## heavily tin-doped 3C-SiC (F-43m) with 0.926% carbon-site substitution (4.5×10²⁰ cm⁻³), periodically repeated neutral dopants, lattice constants fixed at the undoped r2SCAN values, no SOC
LAK on r2SCAN geometries results
remark: not checked against measurements
calculated mean energy of the Sn p level in the gap (above the valence band edge): 0.83 eV
calculated bottom of the Sn p level in the gap (above the valence band edge): 0.78 eV
calculated top of the Sn p level in the gap (above the valence band edge): 0.89 eV
filling of the Sn p level in the gap: 100 %
share on Sn of the Sn p level in the gap: 33 %

## post-reaction complex for the gas-phase ligand metathesis ZrF₄ + Si₂H₆ → ZrHF₃ + SiH₃SiH₂F, calculated as a singlet
ωB97X-D3(BJ) results
Si-F distance (bond that the reaction forms): 1.67 Å
Si-F Mayer bond order (bond that the reaction forms): 0.82

## m-zirconium(IV) oxide, Fe_Zr center, charge -1, spin 5/2, about C1 symmetry, nucleus: O with 2 Zr at 2.03 to 2.04 Å and 1 Fe at 2.05 Å, 2.05 Å from the atom with the most spin
HSE results
isotropic ¹⁷O hyperfine coupling a: -11.3 MHz
axial ¹⁷O hyperfine coupling b (A∥ = a + 2b): -3.54 MHz
quadrupole coupling eQVzz/h of ¹⁷O: -1.15 MHz
field-gradient asymmetry η: 0.58
net spin on the atom (in its Voronoi cell): 0.121 electrons
net s spin on the atom (in its PAW sphere): 0.007 electrons

## free pair of neutral sodium and indium atoms, sodium projectile, indium target at rest, energies in the laboratory system, classical scattering by the repulsive branch of the lowest state identified
scalar-relativistic r2SCAN results
remark: not checked against measurements
nuclear stopping cross section (at 120 eV): 120 eV Å²
nuclear stopping cross section (at 360 eV): 215 eV Å²
nuclear stopping cross section (at 1200 eV): 349 eV Å²
nuclear stopping cross section (at 3601 eV): 496 eV Å²

## diamond cubic elemental silicon, Kᵢ center, q = +1, without phonon-carrier scattering
PBEsol (partly with r2SCAN force constants) + T-matrix and Boltzmann transport results
remark: the same calculation in r2SCAN missed its lab check on dopants that give free carriers
threshold defect concentration (lowering the lattice thermal conductivity at 300 K by 10%): 9.9e+18 cm⁻³
threshold defect concentration (lowering the lattice thermal conductivity at 300 K by 50%): 1.6e+20 cm⁻³

## WOF₄(ads) → WOF₃(ads) + F(ads) on Si-terminated tetragonal WSi₂(112)
optB88-vdW//rev-vdW-DF2 results
remark: the same calculation in rev-vdW-DF2 missed its lab check; the saddle is mainly another motion than the bond's breaking
activation barrier from the adsorbed reactant: 0.07 eV
energy of the transition state relative to the gas-phase reactant: -0.63 eV

## gas-phase protolysis Cu(acac)2 + HCl → Cu(acac)Cl + Hacac, Hacac: acetylacetone (enol), acac: acetylacetonate
transition-state theory with Eckart tunneling on ωB97M-V//ωB97X-D3(BJ) results
remark: this method missed its lab check on rates
log10 of the reaction probability per collision (100 °C, high-pressure limit): -7.0
log10 of the reaction probability per collision (200 °C, high-pressure limit): -6.3
log10 of the reaction probability per collision (300 °C, high-pressure limit): -5.8
log10 of the reaction probability per collision (400 °C, high-pressure limit): -5.5

## gaseous OsMe, name: methylosmium
ωB97M-V without VV10//ωB97X-D3(BJ) results
dipole moment: 0.46 D

## free pair of neutral arsenic and iodine atoms, lowest electronic state found, head-on collision, vs. center-of-mass energy
scalar-relativistic LDA results
remark: not checked against measurements
distance of closest approach (at 1 eV): 1.910 Å
distance of closest approach (at 3 eV): 1.837 Å
distance of closest approach (at 10 eV): 1.675 Å
distance of closest approach (at 30 eV): 1.455 Å
distance of closest approach (at 100 eV): 1.164 Å
distance of closest approach (at 300 eV): 0.911 Å

## H-terminated Si₀.₅Ge₀.₅(100)-(2×1) with one H per dimer atom, etch step (*Si)2(*SiH)Ge(OH) + H2O(g) + H2O(g) → (*Si)(*SiH)Ge(OH)2 + *SiH + H2O(g) (H2O breaking the Ge-Si back bond, with a second H2O as the proton's relay), Ge site, starting coordination 1 O (1.81 Å) + 3 Si (2.40, 2.41, 2.46 Å), rupture of the 2.41 Å bond, lateral cell area 1.22 nm²
r2SCAN+rVV10 results
remark: its k-points omit Γ, so the gap may be too wide; one random arrangement of the alloy
highest occupied level of the slab (before the step, relative to vacuum): -5.11 eV
lowest unoccupied level of the slab (before the step, relative to vacuum): -3.45 eV
highest occupied level of the slab (after the step, with any gaseous product gone, relative to vacuum): -5.10 eV

## oxygen vacancy with 2 incorporated fluorine atoms near the interface of amorphous Al₂O₃ on amorphous InGaZn₄O₇, z = 0.2 Å into amorphous InGaZn₄O₇, with z = 0 at interface 2
r²SCAN results
remark: one site in one model; a lower structure may be missing; not checked against measurements
passivation reaction energy (negative if exothermic) exchanging atoms with F2 molecules (Fermi level at mid-gap of amorphous InGaZn4O7): -7.18 eV
passivation reaction energy (negative if exothermic) from 2 HF, releasing H2 (Fermi level at mid-gap of amorphous InGaZn4O7): -1.54 eV

## Mg-doped wurtzite ZnO with Mg on 16.7% of cation sites, (0001) thin film under +1% biaxial strain, one quasirandom Zn₄₀Mg₈O₄₈ supercell
r²SCAN results
remark: the same calculation in r2SCAN+rVV10 missed its lab check
optical permittivity perpendicular to c: 3.95
optical permittivity along c: 3.99